Simulation summary

| compound | space group | system | method | result |
|---|---|---|---|---|
| hafnium titanium nitride HfTi2N3 | I4/mmm, No. 139 | (110) surface, 6.5 Å thick film | PET-OMAD-S (machine-learned potential) | surface energy 1.35 J/m2 |
| Zn2SSe | P-4m2, No. 115 | Va_S[0], relative to the pure elements, supercell of 32 atoms | DFT (PBEsol) | formation energy 3.73 eV |